First-principles data

According to HSE06+D3, monoclinic InS2Sb3Te4 (No. 6) has a theoretical band gap of 0.69 eV.
At the PET-OMat-S (machine-learned potential) level, a neutral Ge antisite on the Ti site (14-fold site) in orthorhombic GeSi2Ti5 (No. 69) (32-atom simulation cell, with respect to the elemental phases) shows a formation enthalpy of 1.77 eV.
At the r²SCAN+SOC level, the neutral Sc vacancy (next to 12 Al, 1 Hf and 3 Sc) in trigonal Al8HfSc3 (No. 156) (36-atom simulation cell, with respect to the elemental phases) shows a formation enthalpy of 2.86 eV.
According to PET-MAD-S 1.6 (machine-learned potential), substitutional Ti on the Mo site in trigonal MoN3NbZr (No. 164) (substitution level 1/8) has an energy of substitution of -3.68 eV.
According to optB88-vdW, rhombohedral Al9Co2Ni4 (No. 146) has a near-Fermi-level density of states (DOS, window half-width ≈ 0.4 eV) of 0.438 states/eV per atom.
At the SG4 level, the neutral vanadium vacancy (14-fold site) in orthorhombic Al2CV6 (No. 71) (36-atom simulation cell, with respect to the elemental phases) (remark: doubtful: it includes the strain energy of another functional's geometry) shows a formation enthalpy of 3.49 eV.
At the r²SCAN level, substitutional Lu on the Ba site in triclinic Ba2LaO6Ru (No. 2) (substitution level 1/6) (remark: not the ground state; doubtful: differences from other cells or methods may come from unequal k-meshes, smearings or other settings) shows a max. atomic spin moment ms of 1.655 μ_B.
According to PET-MAD-S 1.6 (machine-learned potential), a neutral F interstitial in trigonal CsF6HgRb (No. 156) (27-atom simulation cell, with respect to the elemental phases) (remark: doubtful: the cells may differ in a second way, such as a distortion that only some of them made, so their differences needn't come from the stated change) has a formation enthalpy of 0.32 eV.